{"formula": "amorphous In-Ga-Zn oxide (In:Ga:Zn = 3:2:1)", "case": "O atom (neighbours Ga at 1.83 Å (which has 4 O), In at 2.10 Å (6 O), In at 2.13 Å (6 O); 2.52 Å from the defect) at interstitial H (charge -1; as H on metal; nearest metals Ga at 1.7 Å, Zn at 1.7 Å, Ga at 2.4 Å, In at 2.9 Å and In at 2.9 Å)", "xc": "HSE06 on r2SCAN geometries", "remark": "such values missed their lab check; a learned potential made the glass; usually not the lowest form at this charge", "nuclear quadrupole coupling constant C_Q of ¹⁷O [MHz]": 5.08, "η (EFG)": 0.73}
{"formula": "amorphous In-Zn-O with In:Zn = 2:1", "case": "O atom (bonded to 4 In; 3.16 Å from the defect) at interstitial H (charge -1; as H on metal; nearest metals In at 1.9 Å, In at 2.0 Å, In at 2.2 Å, In at 3.0 Å and Zn at 3.3 Å)", "xc": "HSE06 on r2SCAN geometries", "remark": "such values missed their lab check; a learned potential made the glass; usually not the lowest form at this charge; includes a lasting rearrangement of the glass", "nuclear quadrupole coupling constant C_Q of ¹⁷O [MHz]": 3.59}
{"formula": "amorphous Ga2O3", "case": "O atom (bonded to 3 Ga at 1.91 to 1.94 Å), defect-free, quenched sample 5", "xc": "HSE06 on r2SCAN geometries", "remark": "such values missed their lab check; a learned potential made the glass", "nuclear quadrupole coupling constant C_Q of ¹⁷O [MHz]": 5.87}
{"formula": "amorphous Ga-Zn-O with Ga:Zn = 2:1", "case": "O atom (bonded to 3 Ga; 3.04 Å from the defect) at an O vacancy (charge +2; the missing O was bonded to 3 Ga; nearest metals Ga at 2.5 Å, Ga at 3.3 Å, Zn at 3.3 Å, Zn at 3.4 Å and Ga at 3.5 Å)", "xc": "HSE06 on r2SCAN geometries", "remark": "such values missed their lab check; a learned potential made the glass; includes a lasting rearrangement of the glass", "nuclear quadrupole coupling constant C_Q of ¹⁷O [MHz]": 5.22}
{"formula": "melt-quenched amorphous InGaZnO4 (quench rate 3 K/ps)", "case": "O atom (bonded to 1 In and 2 Ga; 2.59 Å from the defect) at an O vacancy with one H 3.4 Å away (charge -1; as H on metal; the missing O was bonded to 2 Ga and 2 Zn; the metals nearest to the vacant site are Zn at 1.3 Å, Zn at 1.6 Å, Ga at 2.3 Å, In at 2.8 Å and Ga at 3.2 Å)", "xc": "LAK on r2SCAN geometries", "remark": "such values missed their lab check; a learned potential made the glass; it may ionize in a larger cell; metals trap two of the electrons, and in HSE06 such forms are almost never as stable as charge +1", "nuclear quadrupole coupling constant C_Q of ¹⁷O [MHz]": 4.58}
{"formula": "amorphous In-Ga-O with In:Ga = 1:5", "case": "O atom (bonded to 1 In and 2 Ga at 1.80 to 2.18 Å) (the highest in coupling of 3 such), defect-free, melt-quenched sample 4", "xc": "HSE06 on r2SCAN geometries", "remark": "such values missed their lab check; a learned potential made the glass", "nuclear quadrupole coupling constant C_Q of ¹⁷O [MHz]": 5.56}
{"formula": "a-In–Ga–Zn–O with cation ratio In:Ga:Zn = 2:3:1", "case": "O atom (bonded to 1 In and 2 Ga; 3.96 Å from the defect) at an O vacancy holding one H (charge -1; as H on metal; the missing O was bonded to 1 In, 1 Ga and 2 Zn; nearest metals Zn at 1.8 Å, Zn at 1.9 Å, Ga at 2.1 Å, In at 2.4 Å and In at 3.4 Å)", "xc": "r2SCAN", "remark": "such values missed their lab check; a learned potential made the glass; metals trap two of the electrons, and in HSE06 such forms are almost never as stable as charge +1", "nuclear quadrupole coupling constant C_Q of ¹⁷O [MHz]": 5.51, "η (EFG)": 0.20}
{"formula": "a-In–Ga–Zn–O with cation ratio In:Ga:Zn = 1:4:1", "case": "O atom (bonded to 3 Ga; 3.53 Å from the defect) at an O vacancy (charge 0; the missing O was bonded to 2 Ga and 1 Zn; nearest metals Ga at 1.5 Å, Ga at 1.6 Å, Zn at 2.7 Å, Ga at 3.0 Å and Ga at 3.5 Å)", "xc": "HSE06 on r2SCAN geometries", "remark": "such values missed their lab check; a learned potential made the glass", "nuclear quadrupole coupling constant C_Q of ¹⁷O [MHz]": 6.41}
{"formula": "amorphous In-Ga-O with In:Ga = 1:2", "case": "O atom (bonded to 1 In and 3 Ga; 3.43 Å from the defect) at an O vacancy (charge +2; the missing O was bonded to 2 In and 1 Ga; nearest metals Ga at 2.1 Å, In at 2.2 Å, In at 2.4 Å, Ga at 2.9 Å and Ga at 3.4 Å)", "xc": "r2SCAN", "remark": "such values missed their lab check; a learned potential made the glass; the sign means little, as η is near 1", "nuclear quadrupole coupling constant C_Q of ¹⁷O [MHz]": -2.27, "η (EFG)": 0.96}
{"formula": "amorphous In-Zn-O with In:Zn = 1:2", "case": "O atom (bonded to 1 In and 3 Zn; 3.47 Å from the defect) (the lower in coupling of 2 such) at an O vacancy with one H 4.2 Å away (charge -1; as H on metal; the missing O was bonded to 2 In and 2 Zn; the metals nearest to the vacant site are In at 1.6 Å, Zn at 2.0 Å, Zn at 2.5 Å, In at 3.1 Å and Zn at 3.3 Å)", "xc": "HSE06 on r2SCAN geometries", "remark": "such values missed their lab check; a learned potential made the glass; it may ionize in a larger cell; metals trap two of the electrons, and in HSE06 such forms are almost never as stable as charge +1", "nuclear quadrupole coupling constant C_Q of ¹⁷O [MHz]": -2.97}
{"formula": "amorphous In-Ga-O with In:Ga = 2:1", "case": "O atom (bonded to 2 In and 1 Ga at 1.85 to 2.11 Å), defect-free, melt-quenched sample 4", "xc": "HSE06 on r2SCAN geometries", "remark": "such values missed their lab check; a learned potential made the glass", "nuclear quadrupole coupling constant C_Q of ¹⁷O [MHz]": 4.52}